DFT results

HSE06 predicts that the (11-20) YInSe2 surface (R3m, #160) (6.1 Å slab) has an average nearest-neighbor distance ⟨dNN⟩ of 2.789 Å, a z_max − z_min of the slab's atomic positions of 5.104 Å and a minimum nearest-neighbour distance of 2.718 Å.
mBEEF gives a neutral Co-on-Si antisite defect in TiCoSi (P4/nmm, #129) (24-atom host supercell) a near-Fermi-level density of states (DOS, window half-width ≈ 0.4 eV) of 0.714 states/eV per atom.
HSE06 predicts that the (100) surface of Cu2SiS3 (Imm2) (10.9 Å film) has a CBM depth below vacuum of 4.3 eV.
HSE06 gives the (10-10) Sc6RuGa2 surface (P-62m, #189) (6.6 Å slab) (remark: doubtful: it includes the strain energy of another functional's geometry) a surface formation energy of 1.4 J/m².
PBEsol gives the (11-20) surface of TaWMo2P4 (P3m1) (4.8 Å film) a near-Fermi-level density of states (DOS, window half-width ≈ 0.2 eV) of 0.423 states/eV per atom.
r2SCAN gives Ni5Ge (Cmmm, #65) a volume of 11 Å³/atom.
HSE12 gives an isolated sheet of ZrS2I2 an ionisation energy of 6.9 eV.
HSE06 predicts that the (1 0 1) Rb4SSe surface (P4/mmm, #123) (18.0 Å slab) has an ionisation energy of 3.5 eV.
r2SCAN predicts that neutral interstitial Zn in SrZn3Sb3 (R-3, #148) (28-atom host supercell) has a near-Fermi-level density of states (DOS, window half-width ≈ 0.4 eV) of 0.227 states/eV per atom.
HSE06 gives the (11-20) VMoN2 surface (P-6m2, #187) (5.6 Å slab) a computed energy gap of 0.0 eV.
PBEsol gives the (11-20) Sc4Pd2NiZn surface (R-3m, #166) (11.5 Å slab) a work function of 3.6 eV.
HSE06 gives a neutral As-on-Pd antisite defect in ZrPdAs (P31m, #157) (27-atom host supercell) a near-Fermi-level density of states (DOS, window half-width ≈ 0.4 eV) of 0.376 states/eV per atom.